Calculated properties

* tetragonal Mn8Si (I4/mmm), (110) surface plane, 5.2 Å thick: GGA-PBEsol (remark: doubtful) specific surface energy 3.58 J m-2
* tetragonal TiAl3N4 (I4/mmm), (100) surface plane, 10.3 Å thick: MEAM (force field) specific surface energy 1.56 J m-2
* HfZrCTe (P-3m1), (11-20) surface, 8.7 Å film: r2SCAN+SOC (remark: doubtful: it includes the strain energy of another functional's geometry) specific surface energy 1.63 J m-2
* tetragonal Nb4Ir5Zn (P4/mmm), (110) surface plane, 8.1 Å thick: MACE-MPA-0 (machine-learned potential) specific surface energy 2.41 J m-2
* orthorhombic Hf2Zr3Rh3 (Immm), (100) surface plane, 6.8 Å thick: GGA-PBEsol specific surface energy 2.26 J m-2
* trigonal MgZn2N2 (P-3m1), (10-11) surface plane, 7.7 Å thick: PBEsol+D3 (remark: doubtful: it includes the strain energy of another functional's geometry) specific surface energy 1.73 J m-2
* trigonal LiRhS2 (P-3m1), (10-10) surface plane, 9.3 Å thick: MACE-MPA-0 (machine-learned potential) specific surface energy 0.77 J m-2
* monoclinic Y2PtGa2 (C2/m), (010) surface plane, 8.5 Å thick: DFT-LDA (remark: doubtful: it includes the strain energy of another functional's geometry) specific surface energy 1.68 J m-2
* rhombohedral Zr2Ti2CN3 (R3m), (11-20) surface plane, 6.3 Å thick: WC (remark: doubtful: it includes the strain energy of another functional's geometry) specific surface energy 3.11 J m-2
* CoPt2 (Cmcm), (001) surface, 9.5 Å film: GGA-PBEsol specific surface energy 2.49 J m-2
* tetragonal K2HgGeSe4 (I-42m), (100) surface plane, 4.0 Å thick: HISS (remark: doubtful: it includes the strain energy of another functional's geometry) specific surface energy 0.22 J m-2
* orthorhombic HfTi2N2 (Immm), (100) surface plane, 7.7 Å thick: MACE-MPA-0 (machine-learned potential) specific surface energy 2.52 J m-2
* orthorhombic CsTlCu2Cl4 (I222), (100) surface plane, 14.7 Å thick: DFT-LDA (remark: doubtful: it includes the strain energy of another functional's geometry) specific surface energy 0.20 J m-2
* hexagonal Eu (P63/mmc), (11-20) surface plane, 11.4 Å thick: GGA-PBEsol specific surface energy 0.64 J m-2
* cubic LiNbOsSn (F-43m), (110) surface plane, 13.4 Å thick: HISS (remark: doubtful: it includes the strain energy of another functional's geometry) specific surface energy 2.39 J m-2
* HfCo4Ge6 (I-42m), (001) surface, 8.5 Å film: r²SCAN specific surface energy 1.33 J m-2